Computed values

At the DFT (r2SCAN) level, CaPd2PSb (I4mm) shows a ρ0 × λ (∥ c) of 11.93 10⁻¹⁶ Ω m².
At the DFT (r2SCAN) level, Ga3 La1 Pd2 (P6/mmm, No. 191) shows a ρ0 × λ (∥ c) of 16.67 10⁻¹⁶ Ω m².
At the DFT (r2SCAN) level, Ni1 Zn1 (R-3m, No. 166) shows a ρ0 × λ (∥ c) of 6.013 10⁻¹⁶ Ω m².
According to DFT-PBEsol, Co1 Ta2 (I4/mcm, No. 140) has a ρ0 × λ (∥ c) of 12.53 10⁻¹⁶ Ω m².
According to DFT (r2SCAN), Ga2 Se1 Y2 (R-3m, No. 166) has a ρ0 × λ (∥ c) of 28.71 10⁻¹⁶ Ω m².
According to DFT (r2SCAN), Al1 Ba1 Ca2 (P4/mmm, No. 123) (on the lattice of BaCa2Mg) has a ρ0 × λ (∥ c) of 16.41 10⁻¹⁶ Ω m².
At the DFT-PBEsol level, Ca1 Pd2 Ti1 (P4/mmm, No. 123) (on the lattice of CaTiNi2) shows a ρ0 × λ (∥ c) of 11.26 10⁻¹⁶ Ω m².
At the DFT (r2SCAN) level, Lu1 Si2 (I41/amd, No. 141) shows a ρ0 × λ (∥ c) of 9.456 10⁻¹⁶ Ω m².
According to DFT (r2SCAN), hcp Rh (P63/mmc, No. 194) has a ρ0 × λ (∥ c) of 2.696 10⁻¹⁶ Ω m².
At the DFT-PBEsol level, Al2 In1 Ir3 (P4/mmm, No. 123) (on the lattice of Ni3InAl2) shows a ρ0 × λ (∥ c) of 22.95 10⁻¹⁶ Ω m².
According to DFT (r2SCAN), LaRuIrB2 (I-4m2) (on the lattice of LaRuCoB2) has a ρ0 × λ (∥ c) of 17.31 10⁻¹⁶ Ω m².
According to DFT (r2SCAN), Ca1 Cu1 Ge1 (P63/mmc, No. 194) (remark: doubtful: it relaxed to a cell whose proportions differ from the given one's by over 8%) has a ρ0 × λ (∥ c) of 20.63 10⁻¹⁶ Ω m².
At the GAM level, AlB2-type ZrB2 shows a ρ0 × λ (∥ c) of 27.45 10⁻¹⁶ Ω m².
At the r²SCAN+rVV10 level, Nb1 Ni4 (I4/m, No. 87) shows a ρ0 × λ (∥ c) of 12.58 10⁻¹⁶ Ω m².
According to DFT (r2SCAN), Au1 Ni1 Sn4 (P4/mmm, No. 123) has a ρ0 × λ (∥ c) of 11.45 10⁻¹⁶ Ω m².
At the DFT-PBEsol level, Au2 Ga1 La1 Zn1 (I-4m2, No. 119) (on the lattice of SrAu2ZnGa) shows a ρ0 × λ (∥ c) of 19.87 10⁻¹⁶ Ω m².
According to DFT-PBEsol, Ge1 La1 P1 Ru2 (I4mm, No. 107) (on the lattice of SrRu2GeP) has a ρ0 × λ (∥ c) of 9.898 10⁻¹⁶ Ω m².
At the DFT-PBEsol level, Hf1 Ru1 Y4 (P4/mmm, No. 123) (on the lattice of Sc4HfRu) shows a ρ0 × λ (∥ c) of 17.67 10⁻¹⁶ Ω m².
At the DFT-PBEsol level, Ag1 Hf1 Sc2 (P4/mmm, No. 123) shows a ρ0 × λ (∥ c) of 16.55 10⁻¹⁶ Ω m², a νH of 0.289, a polycrystalline longitudinal sound velocity of 4.310 km/s, a polycrystalline shear wave velocity of 2.348 km/s and a Debye temperature derived from elastic moduli of 284.0 K.
At the DFT (r2SCAN) level, Ca2 P1 (I41/amd, No. 141) shows a ρ0 × λ (∥ c) of 33.20 10⁻¹⁶ Ω m².
At the DFT-PBEsol level, Al2 Au1 Zn3 (R-3m, No. 166) shows a ρ0 × λ (∥ c) of 6.723 10⁻¹⁶ Ω m².
At the DFT-PBEsol level, Al2 Ga3 Lu1 (P-3m1, No. 164) (remark: doubtful: two programs disagree under PBEsol) shows a ρ0 × λ (∥ c) of 29.32 10⁻¹⁶ Ω m².
At the DFT (r2SCAN) level, Ag1 Ba2 Cd3 (R-3m, No. 166) (on the lattice of Ba2Mg3Ag) shows a ρ0 × λ (∥ c) of 18.57 10⁻¹⁶ Ω m².
According to DFT-PBEsol, As1 In2 N1 (P3m1, No. 156) (remark: doubtful: two programs disagree under PBEsol) has a ρ0 × λ (∥ c) of 78.50 10⁻¹⁶ Ω m².
At the DFT (r2SCAN) level, Ag1 Au2 Ba1 Zn2 (P-3m1, No. 164) shows a ρ0 × λ (∥ c) of 53.88 10⁻¹⁶ Ω m².
At the DFT-PBEsol level, As1 Ba1 Ge1 Zn2 (I4mm, No. 107) shows a ρ0 × λ (∥ c) of 13.67 10⁻¹⁶ Ω m².
According to DFT (r2SCAN), Cu1 La1 Sc1 Si2 (I-4m2, No. 119) has a ρ0 × λ (∥ c) of 13.97 10⁻¹⁶ Ω m².
At the DFT-PBEsol level, Cu1 Mg3 Zn2 (P4/mmm, No. 123) shows a ρ0 × λ (∥ c) of 8.790 10⁻¹⁶ Ω m².
According to DFT-PBEsol, Cu1 La1 Pt2 Si2 (P-3m1, No. 164) (on the lattice of LaPt2PdSi2) has a ρ0 × λ (∥ c) of 19.56 10⁻¹⁶ Ω m².
According to DFT (r2SCAN), Ag1 Ge2 La1 Ru2 (P4mm, No. 99) has a ρ0 × λ (∥ c) of 84.62 10⁻¹⁶ Ω m².
At the DFT-PBEsol level, Mo1 Ta1 W4 (P-3m1, No. 164) shows a ρ0 × λ (∥ c) of 9.143 10⁻¹⁶ Ω m², a νH of 0.300, a polycrystalline longitudinal sound velocity of 5.222 km/s, a polycrystalline shear wave velocity of 2.793 km/s and a Debye temperature derived from elastic moduli of 369.5 K.
According to N12, Cu1 La2 Sc1 (P4mm, No. 99) has a ρ0 × λ (∥ c) of 18.39 10⁻¹⁶ Ω m².